DFT results

[r²SCAN+rVV10] amorphous SiO2 with 4.1 OH/nm², band of the Mo-Cl stretch of Cl bonded to Mo (one mode per cell) at the reacting site after the step O-H* + (O)2MoCl3* → (O)3MoCl2* + HCl (earlier: MoCl5 binds at O-H and loses Cl as HCl, then the grafted group loses Cl as HCl to another O-H), slab model with a cell area of 1.5 nm² (remark: not checked against measurements; one small patch, and a learned potential made the glass; the product may have lower forms; less sure, as it couples to atoms that were held): infrared intensity (per cell, field normal to the surface) = 32 km/mol